First-principles data

Formula, Symmetry, Method, ΔHf [eV per atom]
BaPtH4, Immm, r2SCAN, -0.7